Computed values

At the transition-state theory on rev-vdW-DF2//r2SCAN+rVV10 level, the reaction GeH3* + H* → GeH2* + H2(g) (elimination from an adsorbed fragment; the group's H leaves with the other site's H, and its Ge atom bonds to that site) at two neighbouring rebonded atoms at a step's foot (Si-GeH3 and Si-H) on Si(001)-(2×1) with SB steps having rebonded edges and H passivation away from the reaction site (4.73 nm² supercell) (remark: not checked against measurements) shows a log10 of the rate constant of crossing the barrier in s⁻¹ (400 °C) of -5.6, a log10 of the rate constant of crossing the barrier in s⁻¹ (600 °C) of -1.4, a log10 of the rate constant of crossing the barrier in s⁻¹ (800 °C) of 1.3 and a log10 of the rate constant of crossing the barrier in s⁻¹ (1000 °C) of 3.2. According to r²SCAN, Td-tantalum iridium telluride (r2SCAN-relaxed structure, a < b < c) (remark: without dispersion, so weakly bound layers or chains may lie too far apart; its Fermi surface is small, so slight doping could change this greatly) has a ballistic conductance per area (across the (001) plane) of 0.0109 ×10¹⁵ S/m², a ballistic conductance per area (across the (100) plane) of 0.0631 ×10¹⁵ S/m², a ballistic conductance per area (across the (010) plane) of 0.00955 ×10¹⁵ S/m², a ballistic conductance per area (across the (110) plane) of 0.0605 ×10¹⁵ S/m², a ballistic conductance per area (across the (101) plane) of 0.0611 ×10¹⁵ S/m² and a ballistic conductance per area (across the (011) plane) of 0.0102 ×10¹⁵ S/m². At the HSE06 on r2SCAN geometries level, an In atom (bonded to 5 O at 2.05 to 2.22 Å) in melt-quenched amorphous InGaZnO4 (quench rate 3 K/ps) (pristine, quenched model 7) (remark: such values missed their lab check, which had only other elements; a learned potential made the glass) shows a quadrupole coupling C_Q of ¹¹⁵In of 112 MHz. According to r2SCAN+rVV10, a freestanding (101)-oriented tetragonal Hf0.5Zr0.5O2 (P42/nmc) thin film with a thickness of 5 cation layers (planes indexed in a 3.6 × 3.6 × 5.2 Å lattice, alternating hafnium and zirconium planes, 2 F replacing oxygen at each of 2 site(s) per 45 Å² per face) (remark: not checked against measurements) has a surface stress along the cell's 7.16 Å edge (positive if tensile) of 1.54 N/m, a surface stress perpendicular to the cell's 7.16 Å edge (positive if tensile) of 3.42 N/m and a magnitude of the shear surface stress along the cell's 7.16 Å edge of 0.01 N/m.